Pb2ZrTiO6 [P4/mmm]
functional: PBEsol
remark: doubtful
CBM effective mass: 0.75 m₀

baddeleyite titanium dioxide
functional: r2SCAN+rVV10
CBM effective mass: 1.95 m₀
observed: TiO2 (anatase, I41/amd): electron mass = 1 m_e (smallest effective mass, slightly oxygen-deficient)

monoclinic ordered Cd0.5Zn0.5O [Cm]
functional: PBEsol
formation enthalpy: -1.21 eV per atom

monoclinic ordered GeS0.5Se0.5 [Pm], +3% biaxial strain parallel to (001)
functional: r2SCAN+rVV10
maximum distance from S to its first-shell neighbors: 2.482 Å
perpendicular strain ε_⊥ along the (001) normal: -1.773 %